Calculated properties

Pt5Rh7 (C2/m, No. 12) was studied in r²SCAN, where its elastic stiffness C46 equals -1.0 GPa.
Within r2SCAN+rVV10, C17H13CuN3O6 (C2, No. 5) is found to have an elastic stiffness C46 of 2.1 GPa.
La2Zn3InGa4 (P-4m2) was studied in r²SCAN, where its elastic stiffness C11 equals 123 GPa, its elastic stiffness C12 equals 40.8 GPa, its elastic stiffness C13 equals 59.4 GPa, its elastic stiffness C33 equals 123 GPa, its elastic stiffness C44 equals 48.8 GPa and its elastic stiffness C66 equals 48.6 GPa.
Within r²SCAN, Sc2Cr3Si4 (P41212) is found to have an elastic stiffness C11 of 231 GPa, an elastic stiffness C12 of 55.1 GPa, an elastic stiffness C13 of 35.7 GPa, an elastic stiffness C33 of 269 GPa, an elastic stiffness C44 of 93.6 GPa and an elastic stiffness C66 of 132 GPa.
Mo2Nb6Hf (C2/m, No. 12) was studied in r²SCAN, where its elastic stiffness C46 equals -8.4 GPa.
C8H4ClN2OTl (P21/c, No. 14) was studied in r2SCAN+rVV10, where its elastic stiffness C46 equals 1.6 GPa.
Within r2SCAN+U, CaCr3B4O12 (R32, No. 155) is found to have an elastic stiffness C11 of 381 GPa, an elastic stiffness C12 of 160 GPa, an elastic stiffness C13 of 109 GPa, an elastic stiffness C33 of 211 GPa, an elastic stiffness C44 of 68.0 GPa and an elastic stiffness C14 of 35.4 GPa.
CuHfSi (Pnma, No. 62) was studied in r²SCAN, where its elastic stiffness C11 equals 277 GPa, its elastic stiffness C12 equals 115 GPa, its elastic stiffness C13 equals 93.1 GPa, its elastic stiffness C22 equals 271 GPa, its elastic stiffness C23 equals 129 GPa and its elastic stiffness C33 equals 266 GPa.
Within r²SCAN, Mo2Ta5Ti5 (C2/m, No. 12) is found to have an elastic stiffness C44 of 56.3 GPa, an elastic stiffness C55 of 61.4 GPa, an elastic stiffness C66 of 43.2 GPa, an elastic stiffness C15 of 8.7 GPa, an elastic stiffness C25 of -4.3 GPa and an elastic stiffness C35 of -12.2 GPa.
FeGdSi (P4/nmm, No. 129) was studied in r²SCAN, where its elastic stiffness C11 equals 127 GPa, its elastic stiffness C12 equals 78.4 GPa, its elastic stiffness C13 equals 53.7 GPa, its elastic stiffness C33 equals 129 GPa, its elastic stiffness C44 equals 66.5 GPa and its elastic stiffness C66 equals 86.2 GPa.
TiCuBi2O6 (P21/c, No. 14) was studied in r²SCAN, where its elastic stiffness C46 equals -1.1 GPa.
Cu2Te2O5Cl2 (P-4, No. 81) was studied in r²SCAN, where its elastic stiffness C11 equals 42.4 GPa, its elastic stiffness C12 equals 9.9 GPa, its elastic stiffness C13 equals 17.7 GPa, its elastic stiffness C33 equals 104 GPa, its elastic stiffness C44 equals 18.0 GPa and its elastic stiffness C66 equals 15.3 GPa.
AlCa2Ge2 (C2/m, No. 12) was studied in r²SCAN, where its elastic stiffness C46 equals -6.0 GPa.
Within r2SCAN+rVV10, diindium trisulfide (Cc, No. 9) is found to have an elastic stiffness C46 of -7.9 GPa.
InLaGe2 (P4/mmm, No. 123) was studied in r²SCAN, where its elastic stiffness C11 equals 105 GPa, its elastic stiffness C12 equals 49.7 GPa, its elastic stiffness C13 equals 44.4 GPa, its elastic stiffness C33 equals 118 GPa, its elastic stiffness C44 equals 41.5 GPa and its elastic stiffness C66 equals 39.5 GPa.
Bi2Ca (I41/amd, No. 141) was studied in r2SCAN+rVV10, where its elastic stiffness C11 equals 75.0 GPa, its elastic stiffness C12 equals 43.3 GPa, its elastic stiffness C13 equals 26.4 GPa, its elastic stiffness C33 equals 57.9 GPa, its elastic stiffness C44 equals 15.3 GPa and its elastic stiffness C66 equals 34.7 GPa.
Within r²SCAN, Pd5CuSb (P4/mmm) is found to have an elastic stiffness C11 of 196 GPa, an elastic stiffness C12 of 114 GPa, an elastic stiffness C13 of 146 GPa, an elastic stiffness C33 of 188 GPa, an elastic stiffness C44 of 73.3 GPa and an elastic stiffness C66 of 54.0 GPa.
Within r²SCAN, Ir4La2Ge3As (P-4m2, No. 115) is found to have an elastic stiffness C11 of 249 GPa, an elastic stiffness C12 of 115 GPa, an elastic stiffness C13 of 122 GPa, an elastic stiffness C33 of 249 GPa, an elastic stiffness C44 of 71.7 GPa and an elastic stiffness C66 of 59.3 GPa.
Au8Mg2Ca (C2/m, No. 12) was studied in r²SCAN, where its elastic stiffness C11 equals 139 GPa, its elastic stiffness C12 equals 94.4 GPa, its elastic stiffness C13 equals 80.8 GPa, its elastic stiffness C22 equals 134 GPa, its elastic stiffness C23 equals 92.0 GPa and its elastic stiffness C33 equals 137 GPa.
Within r²SCAN, Cu4Ge (I4/m, No. 87) is found to have an elastic stiffness C16 of -26.5 GPa.
Within r²SCAN, CuZnGa2 (P21/m) is found to have an elastic stiffness C11 of 110 GPa, an elastic stiffness C12 of 81.4 GPa, an elastic stiffness C13 of 62.3 GPa, an elastic stiffness C22 of 123 GPa, an elastic stiffness C23 of 53.3 GPa and an elastic stiffness C33 of 175 GPa.
Within r²SCAN, lanthanum oxyselenide (P-3m1, No. 164) is found to have an elastic stiffness C11 of 155 GPa, an elastic stiffness C12 of 68.2 GPa, an elastic stiffness C13 of 66.4 GPa, an elastic stiffness C33 of 166 GPa, an elastic stiffness C44 of 60.6 GPa and an elastic stiffness C14 of -5.2 GPa.
Bi2SnMg6 (Immm, No. 71) was studied in r2SCAN+rVV10 (remark: elastically unstable), where its elastic stiffness C11 equals 52.0 GPa, its elastic stiffness C12 equals 33.0 GPa, its elastic stiffness C13 equals 20.0 GPa, its elastic stiffness C22 equals 61.4 GPa, its elastic stiffness C23 equals 26.8 GPa and its elastic stiffness C33 equals 65.4 GPa.
Within r²SCAN, Sn5Co2Sc4 (P2/m, No. 10) is found to have an elastic stiffness C44 of 46.7 GPa, an elastic stiffness C55 of 45.8 GPa, an elastic stiffness C66 of 50.9 GPa, an elastic stiffness C15 of -9.9 GPa, an elastic stiffness C25 of -1.7 GPa and an elastic stiffness C35 of -4.0 GPa.